First-principles data

Compound & Space group & Case & Method & Remark & Result \\
\hline
amorphous In2O3 & - & 12 O atoms (those within 4 Å of the defect) at interstitial H (charge -1; as H on metal; nearest metals In at 1.8 Å, In at 1.9 Å, In at 3.2 Å, In at 3.3 Å and In at 3.4 Å) & r2SCAN & not checked against measurements; a learned potential made the glass; usually not the lowest form at this charge; includes a lasting rearrangement of the glass; without the cell's charged background, about 0.2 eV higher per unit of positive charge & average initial-state O 1s BE shift vs. the same atoms in the defect-free cell -0.04 eV \\
Si & - & pair made of a substitutional N impurity and an O interstitial, charge 0, spin 1/2, about C1 symmetry & PBEsol on HSE06 geometries & - & sum of N atomic spin populations 0.05 electrons; sum of O atomic spin populations 0.01 electrons; sum of Si atomic spin populations 0.94 electrons \\
a-InGaZnO4 at a low density of 5.53 g/cm³ & - & O atom (bonded to 3 In and 1 Ga; 2.92 Å from the defect) at an O vacancy (charge 0; the missing O was bonded to 2 In and 1 Ga; nearest metals In at 1.5 Å, Ga at 1.7 Å, In at 2.5 Å, Zn at 3.2 Å and In at 3.5 Å) & HSE06 on r2SCAN geometries & such values missed their lab check; a learned potential made the glass & NQCC C_Q for ¹⁷O 4.27 MHz \\
the gas-phase ligand exchange TaCl5 + Zn(C2H5)2 → Ta(C2H5)Cl4 + Zn(C2H5)Cl & - & - & CCSD(T)//ωB97X-D3(BJ) & not checked against measurements & enthalpy change of the reaction at 298 K -43.3 kJ/mol \\
HfO2 (polar orthorhombic, No. 29) doped with Y and Nb on 6.25% and 6.25% of the cation sites respectively & - & (001) film at +2% biaxial strain, one quasi-random Hf28Y2Nb2O64 cell, single domain, axis 1 the long one and 3 along the polarization as counted from fluorite & r2SCAN+rVV10 & not checked against measurements & d33,eff of a clamped film along the film normal -6.16 pm/V \\
Zn/Zr co-substituted wurtzite AlN with cation-site fractions of 8.33% Zn and 8.33% Zr & - & (0001) film at +2% biaxial strain, one quasi-random Al40Zn4Zr4N48 cell & r2SCAN & not checked against measurements & lattice parameter a 3.232 Å; lattice constant c 4.946 Å \\
Br-loss channel forming Ru(CO)4⁻ in DEA to gaseous RuBr(CO)4 & - & - & B2GP-PLYP-D3(BJ)//ωB97X-D3(BJ) & not checked against measurements & 0 K thermochemical limit for the reaction 0.25 eV \\
gas-phase dissociation ZnH(NEt2)⁺ → ZnH + NEt2⁺ (rearranged) & - & - & ωB97M-V//ωB97X-D3(BJ) & not checked against measurements & fragmentation energy at 0 K 0.78 eV \\
IrAl & Pm-3m & free-standing 1.17 nm diameter [100] nanowire, 24 atoms per repeat, as Al12Ir12 & r2SCAN & - & average relaxation-induced bond strain with respect to the ideal as-cut geometry -0.8 %; largest center-to-center distance between atoms across the nanowire 11.4 Å \\
amorphous multicomponent oxide with In, Ga and Zn cations in a mole ratio of 1:2:1 & - & Zn atom (bonded to 4 O; 3.60 Å from the defect) at interstitial H (charge -1; as a hydroxyl; nearest metals Zn at 2.3 Å, Zn at 2.4 Å, Ga at 2.5 Å, In at 2.7 Å and In at 3.0 Å) & LAK on r2SCAN geometries & such values missed their lab check; a learned potential made the glass; metals trap two of the electrons, and in HSE06 such forms are almost never as stable as charge +1 & ⁶⁷Zn quadrupolar coupling constant C_Q 22.9 MHz \\
SiCO glass without hydrogen (carbon content 9 at.%, represented by Si42C10O64) & - & one H2O molecule, at one cell's bottleneck, centred 2.4 Å from the nearest atom of the undisturbed glass, closest contact H to O 1.98 Å & transition-state theory on r2SCAN+rVV10 & not checked against measurements; the glass is a bond-switching model; may hold only below about 10^1 Pa; for the intact gas, which may also react with the glass; the gas only turns or shifts at the saddle; the top is approximate, as no saddle converged; uncertain by an order of magnitude or more; a real film may be far more permeable & decadic logarithm of the gas permeability coefficient in mol·m⁻¹·s⁻¹·Pa⁻¹ for that cell at infinite dilution and 25 °C -14.2 \\
CH3N(C)CH2CNCH2* → CH3N(C)CH2CNCH* + H* on Co(0001) & - & - & rev-vdW-DF2 & not checked against measurements & ΔEr (each adsorbed species calculated separately) -0.01 eV \\